Within r2SCAN+rVV10, the reaction Y* + 3 F* + 2 Al(CH3)3(g) → YF(CH3)2(g) + 2 AlF(CH3)2(g) at the added Y atom (originally bonded to 6 F) on YF3(010) with an extra YF3 formula unit (1.66 nm² cell) (remark: this method missed its lab check on which materials etch) is found to have an overall reaction energy per atom removed of 4.65 eV.

Within r2SCAN ΔSCF, an O atom (neighbours In at 2.05 Å (which has 4 O), In at 2.15 Å (5 O), In at 2.25 Å (5 O), In at 2.38 Å (6 O); 2.63 Å from the defect) at an O vacancy (charge +2; the missing O was bonded to 2 In and 2 Zn; nearest metals Zn at 2.3 Å, In at 2.4 Å, In at 2.4 Å, Zn at 2.7 Å and In at 3.8 Å) in non-crystalline In-Zn oxide of metal composition In:Zn = 5:1 (remark: not checked against measurements; a learned potential made the glass; without the cell's charged background, about 0.2 eV higher per unit of positive charge) is found to have a core-level O 1s binding-energy shift (relative to its element's mean in the defect-free film) of 0.68 eV.

An ordered monolayer of the silanetriol C8H20O3Si (O-H* + R-Si(OH)3 → O-Si(OH)2R* + H2O, R = octyl) on hydroxylated α-Al2O3(1-102), with 4.1 terminal OH and 4.1 bridging OH per nm² (4.11 molecules per nm², 1 per cell) was studied in r2SCAN+rVV10 on rev-vdW-DF2 geometries (remark: this kind of calculation missed its lab check; such changes were mostly too negative; the silanes aren't cross-linked; protons moved, so the layer isn't quite the equation's product), where its change in work function on coating (the step in the vacuum level, with no band bending) equals 0.98 eV.

Y on W's site beside an adatom of H in free-standing monolayer 2H-WS2 was studied in rev-vdW-DF2 (remark: the same atoms are lower as another defect; such values missed their lab check), where its transition level above valence band (-1/-2) equals 1.80 eV, its transition level below conduction band (-1/-2) equals 0.06 eV and its transition level relative to the vacuum level (-1/-2) equals -4.13 eV.